DFT results

Al(N(CH3)2)(hfac) adsorbed on Al/Cu-terminated θ-CuAl2(101), hfac: hexafluoroacetylacetonate | rev-vdW-DF2 | net Bader charge on the adsorbate -1.11 e | work function change on adsorption (one adsorbate per 1.88 nm²) 0.12 eV | highest harmonic wavenumber of the adsorbate 3094 cm-1
uncovered (111) face of nickel, surface Ni atom (bonded to H and 9 Ni; level with the adsorbate-free surface's top heavy atom; one of 2 alike) beside the adsorbed product of the step NH3 → NH2* + H* (NH3 dissociates at a bond to H), coverage 1.20 per nm² | RPBE ΔSCF on r2SCAN+rVV10 geometries (remark: its calibration, in a metal, may not carry over; the product may have lower forms; about the mean of a spin-split line) | core-level Ni 2p3/2 binding energy (from the Fermi level, calibrated to one measured line) 851.87 eV
oxygen vacancy with incorporated nitrogen near the interface between amorphous SiO2 and the amorphous InGaZnO4 beneath it, 6.3 Å into the amorphous InGaZnO4 from interface 2 | r2SCAN (remark: one site in one model; shallow levels aren't counted; includes a wider rearrangement of the stack; a more oxidized form may be more stable; its depth differs with its charge) | stable charge with the Fermi level at the VBM of amorphous InGaZnO4 5 e | stable charge with the Fermi level at the CBM of amorphous InGaZnO4 -1 e
Si/Ti co-substituted Pca2₁ ZrO2 (Si on 3.12% of cation sites, Ti on 3.12% of cation sites), stress-free, one quasi-random Zr30SiTiO64 cell | HSE06 on r2SCAN+rVV10 geometries (remark: not checked against measurements; the polar phase is strongly distorted) | computed band gap (counting any defect levels) 4.89 eV
monoclinic ZrO2 in P21/c, Nb on Zr's site next to Sr on Zr's site, charge -2, spin 1/2, about C1 symmetry, nucleus: Zr with 7 O at 2.06 to 2.27 Å, 3.41 Å from the atom with the most spin | HSE06 | net spin on the atom (in its Voronoi cell) 0.007 electrons | net s spin on the atom (in its PAW sphere) 0.002 electrons | net d spin on the atom (in its PAW sphere) 0.005 electrons
ZrCl4 on a GaAs(100)-(2×2) surface terminated by As-S heterodimers, coverage 0.78 per nm², intact | HSE06-D3//r2SCAN+rVV10 (remark: not checked against measurements) | adsorption energy (negative if bound) -1.22 eV
B3 aluminum arsenide, H_{i}-C_{As} complex, charge 0, atom: As with 4 Al at 2.40 to 2.48 Å, 3.5 Å from the defect | HSE06 ΔSCF on r2SCAN geometries (remark: such values missed their lab check; one k-point can split like atoms by about 0.3 eV) | core-level As 3d binding-energy shift (relative to the perfect crystal) 0.25 eV
PF3* → PF2* + F* on Co/Si-terminated CoSi2(110) | RPBE//rev-vdW-DF2 | activation barrier from the adsorbed reactant 0.99 eV | energy of the transition state relative to the gas-phase reactant 0.05 eV